According to MACE-MPA-0 (machine-learned potential), ScZnAlO4 (space group R3m) (-1% (0001) biaxial strain) has a strain energy Es of 2.097 meV/atom and an average of the two in-plane principal stresses (tension taken as positive) of -3.065 GPa.

According to PET-OMat-S (machine-learned potential), HfZr2Ti3N6 (space group C2/m) (-1.5% biaxial strain in the (001) plane) has a strain energy Es of 7.703 meV/atom and an average of the two in-plane principal stresses (tension taken as positive) of -7.689 GPa.

According to PET-MAD-S 1.6 (machine-learned potential), a sheet of Sc2Te3 (+1% uniaxial strain along a shortest lattice vector) has a strain energy Es of 0.656 meV/atom and a uniaxial membrane stress (negative in compression) of 0.691 N/m.

At the MACE-MPA-0 (machine-learned potential) level, wurtzite CdSe (space group P63mc) (+3% uniaxial strain along [0001]) shows a strain energy Es of 4.540 meV/atom and a σ_uniaxial (tensile > 0) of 1.621 GPa.

At the PET-OMat-S (machine-learned potential) level, Fe3CoPt3Ni5 (space group Pmm2) (+1% (001) biaxial strain) shows a strain energy Es of 1.869 meV/atom and an average of the two in-plane principal stresses (tension taken as positive) of 2.389 GPa.

According to DFT-PBEsol, InGaAlSb3 (space group P3m1) (+2.4% uniaxial strain along [11-20]) has a strain energy Es of 3.134 meV/atom and a σ_uniaxial (tensile > 0) of 1.463 GPa.

At the PBEsol+D3 level, GaBNP (space group P-6m2) (uniaxial strain ∥ [11-20]: +0.8%) shows a strain energy Es of 0.987 meV/atom and a σ_uniaxial (tensile > 0) of 2.859 GPa.

According to PET-OMat-S+D3(BJ) (machine-learned potential), Ta2O5 (space group Cmmm) (uniaxial strain ∥ [001]: -1.6%) has a strain energy Es of 8.112 meV/atom and a σ_uniaxial (tensile > 0) of -11.78 GPa.